Simulation summary

- Cd12Gd3La in P-6m2, No. 187: PET-OMat-S (machine-learned potential) volume 25.1 Å³/atom
- Ta4Pd in I4/m: PET-OMat-S (machine-learned potential) volume 17.7 Å³/atom
- Mg3Se2Te in Immm, No. 71: MS0 volume 22.4 Å³/atom
- Ge3Pu in P4/mmm, No. 123: r2SCAN meta-GGA volume 19.0 Å³/atom